Simulation summary

cubic RbTaF3 in Pm-3m ((001) plane strained biaxially by -1.5%) was studied in HSE06 hybrid DFT (remark: doubtful), where its energy relative to the unstrained cell equals 1.278 meV/atom.